First-principles data

Crystal & Space group & Theory & B0 [GPa] \\
\hline
CaAg2SiSe4 & I222, no. 23 & r2SCAN+rVV10 & 44 \\
Ru5InSi4 & P4/mmm, no. 123 & r2SCAN & 238 \\
WRu3 & Pmm2 & r2SCAN & 331 \\
YMnAl & Imma, no. 74 & r2SCAN & 70 \\
Ti8ZnBi2 & C2/m & r2SCAN & 98 \\
Pr6CoBr10 & P-1 & r2SCAN+rVV10 & 19 \\
CaPt4Ga2 & P42/mnm, no. 136 & r2SCAN & 163 \\
SrCaAu2Bi2 & P-3m1 & r2SCAN+rVV10 & 50 \\
CaYIn & P63/mmc, no. 194 & r2SCAN & 45 \\
HfRhIrGa & I-4m2, no. 119 & r2SCAN & 221 \\
WFeRu2 & P4/mmm, no. 123 & r2SCAN & 269 \\
Hf4NiPt3 & Pm & r2SCAN & 182 \\
BiInS2 & P21/m, no. 11 & r2SCAN+rVV10 & 37 \\
Ga4TiO8 & C2/m, no. 12 & r2SCAN & 172 \\
Mg2CuZn & Cmcm, no. 63 & r2SCAN & 68 \\
YbPdIn4 & Cmcm & r2SCAN & 66 \\